DFT results

hybrid DFT (HSE06) gives the (01-12) face of rhombohedral WBa3O6 (R-3, rhombohedral) (terminated by Ba over BaO2, from the bulk band edges) an ionization potential of 4.67 eV. hybrid DFT (HSE06) gives Si on Ga's site next to a vacancy of Ga in InGaZnO4 (P2/m) (an ordered alloy) (remark: the host may rearrange around Si_Ga–v_Ga(+1); Si_Ga–v_Ga can rearrange into a lower defect; the host may rearrange around v_Ga(0); v_Ga can rearrange into a lower defect) a complex binding energy for Fermi energy at the valence band edge (positive means attraction) of 0.74 eV.